orthorhombic SrIrO3, (010) face, slab: large by r2SCAN -> E_ads(H) from r2SCAN -1.04 eV, CH3 adsorption energy using the regularized-restored SCAN (r²SCAN) functional -0.40 eV, r2SCAN adsorption energy of H relative to that of CH3 -0.63 eV
Li9Ag4 (Fmm2) by r2SCAN (remark: −0.50 eV on another face) -> E_ads(H) from r2SCAN -0.77 eV
ScZn2Ge2 (P-3m1), (0001) surface, slab: large by r2SCAN -> E_ads(H) from r2SCAN -0.39 eV, E_ads(Cl) from r2SCAN -0.86 eV, r²SCAN adsorption energy difference ΔE_H* − ΔE_Cl* 0.46 eV
Ti2SiN (P6_3/mmc), (10-10) face by r2SCAN -> E_ads(H) from r2SCAN -0.205 eV
DyMgIn (P-62m), (11-21) surface by r2SCAN -> E_ads(H) from r2SCAN -1.041 eV, CO adsorption energy using the regularized-restored SCAN (r²SCAN) functional -2.01 eV, r2SCAN adsorption energy of H relative to that of CO 0.97 eV
Zr5Hg4 (P6_3/mcm), (10-10) face by r2SCAN -> E_ads(H) from r2SCAN -1.39 eV
Ti3Nb2C4 (C2/m), (31-2) surface by r2SCAN -> E_ads(H) from r2SCAN -1.05 eV, E_ads(Cl) from r2SCAN -2.57 eV, r²SCAN adsorption energy difference ΔE_H* − ΔE_Cl* 1.51 eV